First-principles data

(101)-oriented alpha-cristobalite SiO$_{2}$ with 4.9 Q3 Si-OH surface sites per nm², band of the bend of CH bonded to two C and Hf (mixed with the C-C stretch of CH bonded to two C and Hf; the 3rd highest in wavenumber of 6 such; 4 modes per cell) at the reacting site after the step O-H* + HfCp2Cl2 → O-Hf(C5H5)2Cl* + HCl, 1.6 nm² cell / r2SCAN+rVV10 (remark: the product may have lower forms) / assigned motion's contribution to the vibrational band 79 %